r2SCAN meta-GGA gives Rb2CaPuO6 in Fm-3m a net spin moment of 0.0 μB per atom.